{"formula": "Ta2PdSe6", "sg": "C2/m", "case": "neutral Pd vacancy, 45-atom cell, from the pure elements", "xc": "hybrid DFT (HSE06)", "remark": "doubtful: it includes the strain energy of another functional's geometry", "E_form [eV]": 2.69}
{"formula": "FeAl6Si2", "sg": "P-62m, No. 189", "xc": "PBEsol+DMFT", "long-time d-shell moment in the paramagnet (maximum over sites) [Bohr magnetons]": 0.227, "largest instantaneous d-electron local moment [Bohr magnetons]": 1.610, "QP mass enhancement": 1.167}
{"formula": "TiNbCo4", "sg": "C2/m", "xc": "DFT-PBEsol", "lattice parameter along the a axis [Å]": 8.087, "b [Å]": 4.669, "cell length c [Å]": 8.084}
{"formula": "La4N2O3", "sg": "C2/m, No. 12", "case": "(010) surface plane, d_slab = 3.7 Å", "xc": "DFT-PBEsol", "computed bandgap energy [eV]": 1.33}
{"formula": "FeRu3Ga4", "sg": "P4/mmm, No. 123", "xc": "PBEsol+DMFT", "long-time d-shell moment in the paramagnet (maximum over sites) [Bohr magnetons]": 1.771, "largest instantaneous d-electron local moment [Bohr magnetons]": 2.276, "QP mass enhancement": 2.936}
{"formula": "ordered In0.4Al0.6P0.6As0.4", "sg": "Imm2, No. 44", "case": "(010) surface plane, d_slab = 8.1 Å", "xc": "EV93", "EA [eV]": 3.69}
{"formula": "NiAgCu2Al6", "sg": "Cm, No. 8", "case": "(010) surface plane, d_slab = 4.1 Å", "xc": "optPBE-vdW", "remark": "doubtful: it includes the strain energy of another functional's geometry", "surface energy [J/m2]": 1.09}
{"formula": "Ti2SiMoC4", "sg": "P3m1, No. 156", "case": "neutral molybdenum monovacancy (site 1 of 2), calculated in a cell of 48 atoms", "xc": "DFT-PBEsol", "N(E) within ~0.4 eV of EF [states/eV per atom]": 0.325}
{"formula": "CoCu6Al3", "sg": "P3m1", "xc": "DFT (r2SCAN)", "lattice parameter along the a axis [Å]": 2.660, "cell length c [Å]": 20.36}
{"formula": "TiTaNbMo5", "sg": "Immm, No. 71", "xc": "DFT (r2SCAN)", "density [g cm⁻³]": 10.29, "mean nearest-neighbour distance [Å]": 2.759, "average distance from Ta to its 8 nearest neighbors [Å]": 2.759, "average distance from Nb to its 8 nearest neighbors [Å]": 2.759}
{"formula": "HfZr4Zn3", "sg": "P4/mmm, No. 123", "case": "tantalum at the zirconium position (next to 4 Hf, 4 Zn and 4 Zr), 1-in-16 replacement", "xc": "DFT-PBEsol", "energy of substitution [eV]": 0.63}
{"formula": "Nb2MoAl3N6", "sg": "P3m1, No. 156", "case": "neutral aluminum monovacancy (site 3 of 3), calculated in a cell of 48 atoms", "xc": "optPBE-vdW", "N(E) within ~0.4 eV of EF [states/eV per atom]": 0.457}
{"formula": "Ba2CoAgN", "sg": "P4/mmm", "case": "Zn substituting for Co, 1 in 6", "xc": "DFT (r2SCAN)", "N(E) within ~0.4 eV of EF [states/eV per atom]": 0.482}
{"formula": "ThCrS3", "sg": "Pnma", "case": "(100) surface, 3.5 Å film", "xc": "SevenNet-0 (machine-learned potential)", "remark": "not the ground state", "surface energy [J/m2]": 0.50}
{"formula": "Mg3Ru2Ga3", "sg": "P-62m", "case": "Co substituting for Ru, 1 in 6", "xc": "DFT (r2SCAN)", "N(E) within ~0.4 eV of EF [states/eV per atom]": 0.476}
{"formula": "MgLa12Al3", "sg": "P4/mmm", "case": "neutral Al vacancy (site 1 of 2), 32-atom cell", "xc": "DFT (r2SCAN)", "N(E) within ~0.4 eV of EF [states/eV per atom]": 1.297}
{"formula": "Rb2CaCl2I2", "sg": "I4/mmm, No. 139", "case": "(100) surface plane, d_slab = 10.6 Å", "xc": "DFT (r2SCAN)", "surface energy [J/m2]": 0.21}
{"formula": "W8Cr", "sg": "I4/mmm, No. 139", "xc": "hybrid DFT (HSE06)", "computed bandgap energy [eV]": 0.00}
{"formula": "CaLaZnIn", "sg": "F-43m, No. 216", "case": "cadmium at the indium position, 1-in-8 replacement", "xc": "hybrid DFT (HSE06)", "N(E) within ~0.4 eV of EF [states/eV per atom]": 0.430}
{"formula": "HfTiSe3Te", "sg": "P21/m", "case": "V substituting for Ti, 1 in 4", "xc": "HSE06+D3(BJ)", "total spin moment per cell [Bohr magnetons]": 1.932, "maximum site-projected spin moment [Bohr magnetons]": 1.913}
{"formula": "Pd4Ag3", "sg": "I4/mmm", "xc": "hybrid DFT (HSE06)", "computed bandgap energy [eV]": 0.00}
{"formula": "ordered Ta0.8125Nb0.1875", "sg": "Amm2, No. 38", "xc": "DFT (r2SCAN)", "N(E) within ~0.4 eV of EF [states/eV per atom]": 1.264}
{"formula": "Y3Ir7B2", "sg": "C2/m, No. 12", "case": "neutral iridium monovacancy (6-fold site), 36-atom host supercell, chemical potentials taken from the elemental phases", "xc": "DFT-PBEsol", "E_form [eV]": 2.53}
{"formula": "LaRu2Si2N", "sg": "I4/mmm, No. 139", "case": "(100) surface plane, d_slab = 6.1 Å", "xc": "SCAN+rVV10", "computed bandgap energy [eV]": 0.00}
{"formula": "RbLi2YCl6", "sg": "R-3, No. 148", "case": "neutral chlorine monovacancy, calculated in a cell of 40 atoms", "xc": "r²SCAN+D3(BJ)-ATM", "computed width of the largest electronic gap close to EF [eV]": 4.388, "computed HOMO-LUMO gap [eV]": 1.237}
{"formula": "pyrite-type MgSe2", "xc": "DFT (r2SCAN)", "lattice parameter along the a axis [Å]": 6.464}
{"formula": "MgBeHg6S8", "sg": "F-43m", "xc": "HSE12", "computed bandgap energy [eV]": 1.71}
{"formula": "Cs3RbKNaAs2", "sg": "P3m1", "xc": "hybrid DFT (HSE06)", "E_form [eV/atom]": -0.33}
{"formula": "WTi2C2Si", "sg": "P6_3/mmc, No. 194", "case": "tin at the silicon position, 1-in-8 replacement", "xc": "AM05", "N(E) within ~0.4 eV of EF [states/eV per atom]": 0.483}
{"formula": "Ir3Co", "sg": "I4/mmm, No. 139", "case": "(100) surface plane, d_slab = 7.5 Å", "xc": "DFT (LDA)", "workfunction [eV]": 5.38}
{"formula": "BiSbSSe2", "sg": "P2/m, No. 10", "xc": "PET-OMat-S+D3(BJ) (machine-learned potential)", "Hill shear modulus [GPa]": 18.68, "aggregate Young's modulus Y (VRH) [GPa]": 47.86, "maximum zone-centre vibrational frequency of the computational cell [cm-1]": 228.2, "Poisson's ratio νH in the Hill approximation": 0.281}
{"formula": "BaPt3Cu2", "sg": "P6/mmm", "case": "neutral Cu vacancy, 36-atom cell", "xc": "r²SCAN+SOC", "N(E) within ~0.4 eV of EF [states/eV per atom]": 0.539}